GaAlSTeSe (P1) by HSE (remark: doubtful: it includes the strain energy of another functional's geometry) -> mixing enthalpy with respect to Cc GaAlSSe2 and Cc GaAlSTe2 9.160 meV per atom